Ru2HfIn (space group P4/mmm) was studied in r2SCAN, where its optical absorption per unit volume of a small spherical particle in water between 400 and 700 nm equals 9.0 μm²/μm³ and its optical absorption per unit volume of a small spherical particle in water between 700 and 1350 nm equals 7.9 μm²/μm³. Within r²SCAN+rVV10, FrNpTe2 (space group P63/mmc) is found to have an occupied Te 5p band centre relative to the VBM of -2.30 eV. Pd2Au2Zn (space group I4/mmm) was studied in r2SCAN, where its E_form equals -0.33 eV per atom. BaGdAuTe3 (space group Cmcm) was studied in r²SCAN+rVV10, where its magnitude of the Gd spin magnetic moment with spin-orbit coupling equals 6.99 Bohr magnetons.